Calculated properties

We ran PBEsol+DMFT on Nb3V2CN4 [P3m1] and found that its max. long-lived d moment (PM state) is 0.188 μB and its maximum equal-time d-shell moment is 1.734 μB.

When Ti2Te [I4/mmm] is calculated with PBEsol+DMFT, the max. long-lived d moment (PM state) is 0.163 μB and the maximum equal-time d-shell moment is 1.692 μB.

We ran PBEsol+DMFT on a neutral Co-on-Fe antisite defect (next to 8 Co) in Co2Fe3 [I4/mmm] (periodic cell with 25 atoms) and found that its max. long-lived d moment (PM state) is 2.379 μB and its maximum equal-time d-shell moment is 2.661 μB.

We ran PBEsol+DMFT on a S substitutional on Sb in LiMnSb [P4/nmm] (1 out of 8) and found that its max. long-lived d moment (PM state) is 4.701 μB and its maximum equal-time d-shell moment is 4.734 μB.